Calculated properties

Compound & Symmetry & System & Method & Remark & l = 1 component of the spin population in the atom's PAW sphere [electrons] \\
\hline
ordered Hf$_{0.5}$Zr$_{0.5}$O$_2$ & Pc, monoclinic & N–La complex (N$_{\mathrm{O}}$–La$_{\mathrm{Zr}}$), polar orthorhombic phase, Hf and Zr in alternate (001) planes, charge +1, spin 1/2, on the O site with 2 Hf and 2 Zr at a mean 2.19 Å, about C1 symmetry, nucleus: O with 2 Hf at 2.15 to 2.36 Å and 2 Zr at 2.20 to 2.36 Å, 2.54 Å from the atom with the most spin & HSE06 & - & 0.035 \\
wurtzite AlN & P63mc & Ni on Al's site, charge 0, spin 3/2, about C3v symmetry, nucleus: N with 3 Al at 1.88 Å and 1 Ni at 1.95 Å, 1.95 Å from the atom with the most spin, mean of 4 alike & HSE06 & - & 0.142 \\
beta-gallium sesquioxide & - & Se at the O position (Se$_{\mathrm{O}}$), charge +3, spin 1/2, on the O site with 3 Ga at a mean 1.91 Å, about C1 symmetry, nucleus: O with 3 Ga at 1.85 to 1.97 Å, 2.95 Å from the atom with the most spin & HSE06 & this charge is never the stable one & 0.048 \\
rutile tin(IV) oxide & - & Zn–Ga complex (Zn$_{\mathrm{Sn}}$–Ga$_{\mathrm{Sn}}$), charge -2, spin 1/2, about Cs symmetry, nucleus: O with 1 Ga at 2.09 Å, 1 Sn at 2.14 Å and 1 Zn at 2.29 Å, with the most spin & HSE06 & - & 0.736 \\